DFT results

Crystal, Symmetry, Functional, Enthalpy of formation [eV/atom]
Fe5Hg, "Cmmm, orthorhombic", DFT-r2SCAN, 0.21